Computed values

Q: What does DFT-r2SCAN give for a sheet of LaYGeI2 (-1.5% biaxial strain in its plane)?
A: The calculated Eg is 0.47 eV.

Task: estimate the DFT-r2SCAN result for Be2Zn3Se2Te3 [R3m, rhombohedral].
Answer: calculated Eg 1.37 eV

Q: What does DFT-PBEsol give for Mg3Zn2Cd3Se8 [Pm]?
A: The calculated Eg is 1.14 eV.

Task: estimate the HSE06@PBE result for calcite-type GaBO3 [R-3c, rhombohedral] (-0.5% uniaxial strain along [1-100]).
Answer: calculated Eg 6.07 eV